Q: What does HSE06 ΔSCF on r2SCAN+rVV10 geometries give for a C atom (bonded to 2 H, O and C; one of 5 alike) of intact adsorbed Ta(OEt)5 on OH-terminated α-cristobalite SiO2(101) bearing 4.9 single Si–OH groups per square nanometer (adsorbate coverage of 0.61 per nm²) (remark: its lab check passed, but had no case like this)?
A: The C 1s core-level binding energy (CLBE, from the surface's pre-adsorption vacuum level, aligned to one measured peak) is 291.44 eV.